Calculations on the etch step (*O)3Si(CH3) + HF(g) + HF(g) → (*O)3SiF + CH4(g) + HF(g) (HF replacing CH3, with a second HF as the proton's relay) on amorphous SiO2 surface bearing 4.1 Si-CH3 groups per square nanometer (at the Si that starts bonded to O at 1.62, O at 1.64, O at 1.67 and C at 1.85 Å, whose 1.85 Å bond breaks, 1.45 nm² cell) with r2SCAN+rVV10 (remark: may include the release of crowding strain; one patch of a glass that a learned potential made; one site of one small amorphous model) yield a position of the slab's highest occupied electronic level after the step and loss of any gaseous product (vacuum level set to zero) of -7.54 eV, a slab LUMO energy vs. vacuum after reaction, with any gas-phase product removed of -1.34 eV and a change in outward dipole moment per cell after the reaction step and removal of any gaseous product, relative to the surface before the step of -0.19 e Å.